Computed values

Formula; Case; Method; Remark; Result
p(2×1)-O/Mo(110) with O at 0.5 ML in 3-fold hollow sites; one impact of a neutral 15 eV Ar atom, θi = 0°, aim point 0.1 Å off the centre of the largest gap between the top atoms, impact parameters 1.57 Å to Mo (0.1 Å below the top) and 1.60 Å to Mo (0.1 Å below the top), T = 0 K, depth zero at the host's topmost atom and positive inward; r2SCAN molecular dynamics; one trajectory, not a mean; "gain in potential energy (at 57.1 fs) 7.53 eV; gain in potential energy (at 78.1 fs) 8.06 eV; gain in potential energy (at 96.1 fs) 8.07 eV; gain in potential energy (at 111.1 fs) 7.97 eV; gain in potential energy (at 126.1 fs) 8.51 eV; gain in potential energy (at 141.1 fs) 8.22 eV"
HCl-treated Si(110) (starting termination of one H per top Si, uptake of 0.8 HCl per nm²); recoil ejection of SiCl from the surface, 10.49 eV center-of-mass recoil of SiCl along the outward normal, with its Si atom 2.59 Å below the highest atom and 3 Si-Si bonds to the substrate, cell area 1.25 nm², T = 0 K, one trajectory; r2SCAN molecular dynamics; -; "gain in potential energy (at 120.4 fs) 8.41 eV; gain in potential energy (at 182 fs) 7.33 eV"
α-quartz SiO₂(0001) with a geminal-silanol density of 9.7 nm⁻², plus 4.2 HCl/nm²; recoil ejection of HCl from the surface, 0.381 eV recoil of HCl as a whole along the outward surface normal, no covalent bonds to the surface, H 0.93 Å below the highest atom, 1.44 nm² cell, 0 K, single trajectory; r2SCAN molecular dynamics; may be off, as the trajectory didn't conserve energy well; "gain in potential energy (at 314.8 fs) 0.18 eV; gain in potential energy (at 383.8 fs) 0.23 eV"
rearranged form of amorphous Si3N4 with NH2 and NH, then modified (added HF: 1.7 per nm²); recoil ejection of Si(NH2)2 from the surface, kick along the outward normal to the group Si(NH2)2 as a whole, which has 2 Si-N bonds to the surface and whose Si lies 1.98 Å below the highest atom, 1.16 nm² cell at 0 K, one trajectory after a recoil of 13.83 eV; r2SCAN molecular dynamics; a learned potential made the glass; "gain in potential energy (at 8.11 fs) 2.16 eV; gain in potential energy (at 16.86 fs) 5.16 eV; gain in potential energy (at 28.86 fs) 8.21 eV; gain in potential energy (at 48.36 fs) 11.32 eV; gain in potential energy (at 78.3 fs) 10.04 eV; gain in potential energy (at 114.73 fs) 10.87 eV"